Q: What does TASK give for the (11-20) surface of Ca3N2 (space group P-3m1) (9.6 Å film)?
A: The ionization potential is 2.38 eV.

Task: estimate the HSE result for the (110) surface of CaCuAs (space group I41md) (7.2 Å film).
Answer: ionization potential 4.33 eV

Q: What does HISS give for the (0 0 1) surface of InNaSi2O6 clinopyroxene (10.3 Å film)?
A: The ionization potential is 7.41 eV.

Task: estimate the HSE result for the (1 0 0) surface of AlIn2PSb2 (space group I-4m2) (6.6 Å film).
Answer: ionization potential 5.06 eV

Q: What does HSE give for the (11-20) surface of GaCdAsS (space group R3m) (16.2 Å film)?
A: The ionization potential is 5.77 eV.

Q: What does HSE give for the (1 0 0) surface of Hg4CdSe3Te2 (space group Imm2) (8.9 Å film)?
A: The ionization potential is 5.66 eV.

Q: What does HSEsol give for the (11-20) surface of Ga4AlP5 (space group R3m) (5.8 Å film)?
A: The ionization potential is 5.96 eV.

Q: What does r²SCAN give for a (100) film of Rb3NiO2 (about 9 Å thick, with Cs for the outermost Rb)?
A: The ionization potential is 1.45 eV.

Q: What does HISS give for the (100) surface of GaO (space group Immm) (9.8 Å film)?
A: The ionization potential is 5.48 eV.

Task: estimate the BLYP result for the (110) surface of AgAlO2 (space group I-42d) (7.0 Å film).
Answer: ionization potential 5.64 eV

Task: estimate the HSE result for the (010) surface of ZnSnPSb (space group Cc) (4.2 Å film).
Answer: ionization potential 5.36 eV

Q: What does HSE give for the (010) surface of Pb4SnSe4Te (space group Cm) (4.3 Å film)?
A: The ionization potential is 4.96 eV.

Task: estimate the BEEF-vdW result for the (1 0 0) surface of InSc2N3 (space group Pmmn) (9.6 Å film).
Answer: ionization potential 4.28 eV

Task: estimate the GGA-PBEsol result for the (11-20) surface of RaCa2As2 (space group P-3m1) (7.3 Å film).
Answer: ionization potential 3.56 eV

Task: estimate the HSEsol result for the (1 1 0) surface of FeAgCs2Cl6 double perovskite (14.3 Å film) (remark: not the ground state).
Answer: ionization potential 7.12 eV

Task: estimate the r²SCAN result for the (0 1 0) surface of ZnHg2Cd2S5 (space group Cm) (6.1 Å film).
Answer: ionization potential 5.98 eV

Q: What does TM give for the (1 0 0) surface of CoPSe (space group Pca21) (11.0 Å film)?
A: The ionization potential is 5.10 eV.

Q: What does GGA-PBEsol give for the (11-20) surface of ZnAlSbTe (space group R3m) (8.7 Å film)?
A: The ionization potential is 5.05 eV.

Q: What does HSE give for the (0 1 0) surface of AlGaSc2N4 (space group C2/m) (7.7 Å film)?
A: The ionization potential is 4.43 eV.

Task: estimate the HSE result for the (0 1 0) surface of GaInTe3 (space group Cc) (12.8 Å film).
Answer: ionization potential 5.74 eV

Task: estimate the HSE03 result for a two-dimensional structure of PtSnZrS6 (space group Cm) (1 layer).
Answer: ionization potential 6.91 eV

Q: What does LDA give for the (1 1 0) surface of CaLi2I4 (space group C2/m) (8.6 Å film)?
A: The ionization potential is 6.65 eV.

Q: What does r²SCAN give for the (001) surface of MgCd4O5 (space group I4/m) (4.6 Å film)?
A: The ionization potential is 5.01 eV.

Task: estimate the GGA-PBEsol result for the (110) surface of Sr3PbTe4 (space group P4/mmm) (16.4 Å film).
Answer: ionization potential 4.58 eV